{"formula": "tetragonal Ag1 Al2 Co1", "sg": "P4/mmm", "case": "antiferromagnetic order between adjacent (001) planes", "xc": "DFT (LDA)", "magnetization M [μB per atom]": 0.0}